| Compound | Symmetry | System | Functional | Remark | Result |
|---|---|---|---|---|---|
| Zn2In2O5 | R3m | - | MACE-MPA-0 (machine-learned potential) | - | volume 13.5 Å³/atom |
| yttrium scandate (YScO3) | Imma | under 10 GPa | DFT-r2SCAN | - | longest distance from Sc to its first shell of neighbours 2.104 Å; change in volume -5.327 % |
| LiZrPtIn | F-43m | +2% (001) biaxial strain, out-of-plane dimension fixed | DFT-HSE06 | - | calculated smallest direct gap 1.946 eV |
| TlPN2 | Fd-3m | on the lattice of CsPN2 | rVV10 | without LO-TO splitting | highest zone-center phonon 1117 cm-1 |
| InGa5P4As2 | P3m1 | - | DFT-r2SCAN | - | lowest optical phonon at the zone centre (negative if imaginary) 38.60 cm⁻¹ |
| BaTiN2 | I-42d | - | DD-r2SCANH | - | calculated band gap 3.01 eV |
| LaGeNO2 | Imma | - | AM05 | - | calculated smallest direct gap 1.220 eV |
| MgPd2Ag | P4/mmm | fixed MgPd2Zn cell | DFT-PBEsol | - | calculated band gap 0.00 eV |
| V5Ga | Cmmm | - | DFT-r2SCAN | - | volume 13.4 Å³/atom |
| Ta3Nb5Au2 | Amm2 | - | DFT-r2SCAN | - | volume 17.8 Å³/atom |
| TiGe2O6 | P-31m | on the lattice of TiSn2O6 | DFT-PBEsol | - | calculated smallest direct gap 1.717 eV |
| Ga2PN | P4/mmm | +2.4% (001) biaxial strain, out-of-plane dimension fixed | OFR2 | - | calculated band gap 0.00 eV |